Compound  Symmetry  System  lab value  Theory  Remark  Result
ordered Sc0.8Ga0.2N (010) surface  No. 71  d_slab = 8.9 Å  -  DFT (r2SCAN)  -  surface energy 1.21 J m⁻²
ordered Mg0.4Cd0.4Hg0.2S  No. 8  -  -  hybrid DFT (HSE06)  -  a 21.32 Å; unit-cell parameter b 4.113 Å; unit cell dimension c 5.781 Å; ρ 4.317 g/cm3; mean nearest-neighbour (NN) spacing 2.482 Å; lattice angle β of the conventional cell 105.7 deg
Zr3Mn3Ge2Si (10-10) surface  No. 189  d_slab = 5.7 Å  -  hybrid DFT (HSE06)  -  DOS within ~0.2 eV of EF 0.527 states/eV per atom; spin polarization P close to the Fermi level -27.19 %; highest spin moment of any atom 3.812 Bohr magnetons
Si2CGe  No. 25  -  -  DFT (r2SCAN)  -  a 3.473 Å; unit-cell parameter b 3.475 Å; unit cell dimension c 15.00 Å
Ti6Cu5Al  No. 99  -  -  DFT-LDA  -  DOS within ~0.4 eV of EF 0.600 states/eV per atom
In3BAs2Sb2  No. 8  -  -  DFT (r2SCAN)  -  shortest interatomic distance 2.084 Å
Sn4Ge2PbSi  Cm  -  -  PET-OMat-S (machine-learned potential)  -  mixing energy relative to Sn2GeSi and Sn2GePb in the R-3m structure -3.079 meV/atom
SrNiAl2  No. 160  Ag incorporated on the Ni sublattice, 25% Ag substitution  -  DFT-LDA  -  DOS within ~0.4 eV of EF 0.566 states/eV per atom
ordered FeSbSe0.25S0.75  No. 1  -  -  DFT (r2SCAN)  -  mixing energy relative to FeSbSe and FeSbS in the P21/c structure 8.002 meV/atom
TiRhP (10-10) surface  No. 189  d_slab = 16.2 Å  -  hybrid DFT (HSE06)  -  work function φ 3.69 eV
bismuth germanate  No. 220  Ta incorporated on the Bi sublattice, sublattice concentration 1/8  undoped Bi4Ge3O12 (eulytite, I-43d): band gap 4.1 eV (298 K, approximate)  DFT (r2SCAN)  -  calculated widest DOS gap near the Fermi level EF 2.171 eV; calculated highest occupied to lowest unoccupied eigenvalue gap 0.000 eV
HfTi2GeO8  No. 8  In incorporated on the Ti sublattice (5-fold site), sublattice concentration 1/6  -  DFT (PBEsol)  -  net spin magnetic moment per cell 1 Bohr magnetons; highest spin moment of any atom 0.622 Bohr magnetons
MnFe4Ni  Amm2  (010) surface, 5.7 Å film  -  DFT (r2SCAN)  -  DOS within ~0.2 eV of EF 0.766 states/eV per atom; spin polarization P close to the Fermi level -53.72 %; highest spin moment of any atom 4.143 Bohr magnetons
CsLiMgS2  No. 119  neutral vacant Li site, 25-site supercell  -  r²SCAN+D4  -  net spin magnetic moment per cell 1 Bohr magnetons; highest spin moment of any atom 0.149 Bohr magnetons
ScAs3S6  No. 11  Si incorporated on the As sublattice (site 3 of 3), sublattice concentration 1/12  -  r²SCAN+D3(BJ)  -  net spin magnetic moment per cell 1 Bohr magnetons; highest spin moment of any atom 0.203 Bohr magnetons
cobalt(III) selenide  No. 167  -  -  DFT-LDA  -  formation energy -0.39 eV/atom
USn3  No. 123  -  -  DFT (r2SCAN)  -  DOS within ~0.4 eV of EF 0.701 states/eV per atom; highest spin moment of any atom 2.394 Bohr magnetons
ordered Cd0.8Zn0.2S0.2Te0.8  No. 160  -  -  vdW-DF2  doubtful: it includes the strain energy of another functional's geometry  formation energy -0.45 eV/atom
Ca2MgO3  Immm  (001) surface, 19.5 Å film  -  DFT (r2SCAN)  -  EA 0.97 eV
BaRh2Si2  No. 14  Co incorporated on the Rh sublattice (site 2 of 2), 6.25% Co substitution  -  DFT (r2SCAN)  -  DOS within ~0.4 eV of EF 0.319 states/eV per atom
SnMoTe4  P-6m2  neutral H interstitial, 24-atom cell  -  HSE12s  -  DOS within ~0.4 eV of EF 0.308 states/eV per atom
ZrVSnSe6  Cm  sheet, 2 layers  -  DFT (r2SCAN)  -  DOS within ~0.2 eV of EF 0.307 states/eV per atom; highest spin moment of any atom 1.454 Bohr magnetons
MoSSe  -  P incorporated on the S sublattice in a sheet, sublattice concentration 1/12  -  HISS  doubtful  EA 5.63 eV
VMo3Ga2C2  No. 156  neutral antisite C on the Ga sublattice (next to 6 Ga and 6 Mo), 32-site supercell  -  HSEsol  -  DOS within ~0.4 eV of EF 0.414 states/eV per atom